magnesium cadmium zinc selenide Mg2CdZnSe4 (I-42m) by r2SCAN+rVV10 => aa component of the lattice thermal conductivity tensor at 300 K (BTE with r2SCAN force constants) 7.61 W/(m·K), lattice contribution to the thermal conductivity along b at 300 K (Boltzmann transport, r2SCAN meta-GGA) 7.61 W/(m·K), lattice thermal conductivity along the c axis at 300 K (BTE, r2SCAN) 6.27 W/(m·K), Λ50 at 300 K (phonon BTE, r2SCAN) 115.4 nm, directionally averaged lattice thermal conductivity κl at 300 K for a monoisotopic composition (Peierls–Boltzmann equation, r2SCAN) 7.42 W/(m·K), four-phonon (4ph) share of scattering among the phonons responsible for heat transport at 300 K from the Peierls–Boltzmann equation in r2SCAN 17.0 %
α-magnesium pyrovanadate by DFT-r2SCAN => aa component of the lattice thermal conductivity tensor at 300 K (BTE with r2SCAN force constants) 6.60 W/(m·K), lattice contribution to the thermal conductivity along b at 300 K (Boltzmann transport, r2SCAN meta-GGA) 7.37 W/(m·K), lattice thermal conductivity along the c axis at 300 K (BTE, r2SCAN) 6.59 W/(m·K), Λ50 at 300 K (phonon BTE, r2SCAN) 53.1 nm, directionally averaged lattice thermal conductivity κl at 300 K for a monoisotopic composition (Peierls–Boltzmann equation, r2SCAN) 6.95 W/(m·K), four-phonon (4ph) share of scattering among the phonons responsible for heat transport at 300 K from the Peierls–Boltzmann equation in r2SCAN 3.9 %
Ga2SiSe (I-42d) by DFT-r2SCAN => aa component of the lattice thermal conductivity tensor at 300 K (BTE with r2SCAN force constants) 11.83 W/(m·K), lattice contribution to the thermal conductivity along b at 300 K (Boltzmann transport, r2SCAN meta-GGA) 11.83 W/(m·K), lattice thermal conductivity along the c axis at 300 K (BTE, r2SCAN) 10.74 W/(m·K), Λ50 at 300 K (phonon BTE, r2SCAN) 114.7 nm, directionally averaged lattice thermal conductivity κl at 300 K for a monoisotopic composition (Peierls–Boltzmann equation, r2SCAN) 11.75 W/(m·K), four-phonon (4ph) share of scattering among the phonons responsible for heat transport at 300 K from the Peierls–Boltzmann equation in r2SCAN 9.2 %
Cu2BeGeTe4 (I-4) by DFT-r2SCAN => aa component of the lattice thermal conductivity tensor at 300 K (BTE with r2SCAN force constants) 12.02 W/(m·K), lattice contribution to the thermal conductivity along b at 300 K (Boltzmann transport, r2SCAN meta-GGA) 12.02 W/(m·K), lattice thermal conductivity along the c axis at 300 K (BTE, r2SCAN) 10.91 W/(m·K), Λ50 at 300 K (phonon BTE, r2SCAN) 161.2 nm, directionally averaged lattice thermal conductivity κl at 300 K for a monoisotopic composition (Peierls–Boltzmann equation, r2SCAN) 11.99 W/(m·K), four-phonon (4ph) share of scattering among the phonons responsible for heat transport at 300 K from the Peierls–Boltzmann equation in r2SCAN 12.7 %